Simulation summary

[r2SCAN] ScCoRuSi2 (scandium cobalt ruthenium silicide) (I-4m2): nearest-neighbour Co–Si distance = 2.29 Å, nearest-neighbour Ru–Si distance = 2.29 Å, nearest-neighbour Sc–Si distance = 3.02 Å
[r2SCAN] Ba2ScHO3 (I4mm): nearest-neighbour Sc–O distance = 2.02 Å, nearest-neighbour Sc–H distance = 2.38 Å, nearest-neighbour Ba–H distance = 2.72 Å, nearest-neighbour Ba–O distance = 2.72 Å
[r2SCAN] Hf2RuSi2 (Immm): nearest-neighbour Ru–Si distance = 2.38 Å, nearest-neighbour Hf–Si distance = 2.78 Å
[r²SCAN+U] BaMnVF7 (barium manganese vanadium fluoride) (C2/c): nearest-neighbour V–F distance = 1.92 Å, nearest-neighbour Mn–F distance = 2.03 Å, nearest-neighbour Ba–F distance = 2.63 Å
[r2SCAN] Mg2WIr5B2 (magnesium tungsten iridium boride) (P4/mbm): nearest-neighbour Ir–B distance = 2.15 Å, nearest-neighbour W–Ir distance = 2.66 Å, nearest-neighbour Mg–B distance = 2.73 Å
[r2SCAN] intermetallic DyTi2Ga4 (I4/mmm): distance between nearest gallium atoms = 2.59 Å, distance between nearest titanium atoms = 2.77 Å, nearest-neighbour Dy–Ga distance = 2.88 Å
[r²SCAN+rVV10] Rb3Np2ZrS6 (rubidium neptunium zirconium sulfide) (C2/m): nearest-neighbour Zr–S distance = 2.64 Å, nearest-neighbour Np–S distance = 2.80 Å, nearest-neighbour Rb–S distance = 3.24 Å
[r2SCAN] Sc2Zr3In3 (Pmmm): nearest-neighbour Zr–In distance = 3.10 Å, nearest-neighbour Sc–In distance = 3.12 Å, distance between nearest zirconium atoms = 3.17 Å
[r2SCAN] LaAl2Si2 (P-3m1): nearest-neighbour Al–Si distance = 2.52 Å, nearest-neighbour La–Si distance = 3.11 Å
[r²SCAN+rVV10] C10H20CdN10O10 (P-1): nearest-neighbour O–H distance = 0.97 Å, nearest-neighbour N–H distance = 1.03 Å, nearest-neighbour C–H distance = 1.08 Å, nearest-neighbour C–O distance = 1.24 Å, distance between nearest nitrogen atoms = 1.31 Å, nearest-neighbour C–N distance = 1.34 Å
[r2SCAN] intermetallic ScCo2Sn2 (Pmmn): nearest-neighbour Co–Sn distance = 2.63 Å, nearest-neighbour Sc–Co distance = 2.68 Å
[r2SCAN] intermetallic CrNi5Pt6 (Immm): nearest-neighbour Ni–Pt distance = 2.61 Å, nearest-neighbour Cr–Pt distance = 2.65 Å
[r2SCAN] intermetallic MgRh2Zn (P4/mmm): nearest-neighbour Mg–Rh distance = 2.62 Å, nearest-neighbour Rh–Zn distance = 2.62 Å
[r2SCAN] intermetallic CaTaRu2 (P4/mmm): nearest-neighbour Ta–Ru distance = 2.68 Å, nearest-neighbour Ca–Ru distance = 3.01 Å
[r2SCAN] intermetallic TaNbIrPt (Pmmm): nearest-neighbour Nb–Ir distance = 2.82 Å, nearest-neighbour Ta–Pt distance = 2.82 Å
[r2SCAN] intermetallic Ca2MgAg (Amm2): nearest-neighbour Mg–Ag distance = 2.81 Å, nearest-neighbour Ca–Ag distance = 3.30 Å, nearest-neighbour Ca–Mg distance = 3.31 Å